compound & symmetry & method & remark & largest atomic magnetic moment [μB] & saturation magnetisation μ_0M_s [T] & abs((N_↑ − N_↓)/(N_↑ + N_↓)) at E$_{F}$ [%] & energy of the lowest non-ferromagnetic order relative to the ferromagnetic state [meV per magnetic atom] \\
\hline
Ti4(CN2)N4 & Immm & DFT (r2SCAN) & the magnetic order is undecided & 0.17 & 0.05 & 4 & 1 \\